Cs2KCrBr6 (space group Fm-3m), neutral Cs vacancy, 30-atom cell; DFT (PBEsol); net spin magnetic moment per cell: 8 μB; maximum site-projected spin moment: 2.740 μB